{"compound": "a free-standing (100) film of 6 cation layers cut from monoclinic (P21/c) ZrO2", "system": "with 3 H2O taken up on each face per 28 Å² cell", "method": "r²SCAN on r²SCAN+rVV10 geometries", "remark": "not checked against measurements; some molecules are loosely bound and turn easily; sensitive to the arrangement of H", "absolute electrostatic potential energy difference between the vacuum regions on either side of the slab [eV]": 0.02}